Calculated properties

Fe4CrTa5 in P4/mmm by DFT (r2SCAN) => Vzz(Cr) 2.10 ×10²¹ V/m², ηQ(Cr) 0.00, Cr quadrupolar coupling constant CQ (absolute value) 7.62 MHz, highest NQR transition frequency for Cr 3.81 MHz
Ga3Li4Si3O12Br sodalite by DFT (r2SCAN) => Vzz(Li) 0.057 ×10²¹ V/m², ηQ(Li) 0.00, Li quadrupolar coupling constant CQ (absolute value) 0.055 MHz, highest NQR transition frequency for Li 0.028 MHz, Vzz(Ga) -0.90 ×10²¹ V/m², ηQ(Ga) 0.00
Fe7Pt in Im-3m by DFT (r2SCAN) => Vzz(Pt) 0.00 ×10²¹ V/m²
WSi2O6 in C2/c by r2SCAN+U => Vzz(W) -30.1 ×10²¹ V/m², ηQ(W) 0.18, Vzz(Si) 2.98 ×10²¹ V/m², ηQ(Si) 0.41
Zn3ZrHf2 in P4/mmm by DFT (r2SCAN) => Vzz(Hf) 0.85 ×10²¹ V/m², ηQ(Hf) 0.00, Hf quadrupolar coupling constant CQ (absolute value) 69.6 MHz, highest NQR transition frequency for Hf 14.9 MHz, Vzz(Zr) -0.59 ×10²¹ V/m², ηQ(Zr) 0.00
AlTi2Si3 in Amm2 by DFT (r2SCAN) => Vzz(Al) -0.76 ×10²¹ V/m², ηQ(Al) 0.12, Al quadrupolar coupling constant CQ (absolute value) 2.70 MHz, highest NQR transition frequency for Al 0.807 MHz
C11H19NO4 in P1 by r2SCAN+rVV10 => Vzz(N) -9.83 ×10²¹ V/m², ηQ(N) 0.03, N quadrupolar coupling constant CQ (absolute value) 4.86 MHz, highest NQR transition frequency for N 3.68 MHz
Eu2CsI5 in P21/c by r2SCAN+rVV10 => Vzz(Cs) 3.03 ×10²¹ V/m², ηQ(Cs) 0.53, Cs quadrupolar coupling constant CQ (absolute value) 0.252 MHz, highest NQR transition frequency for Cs 0.052 MHz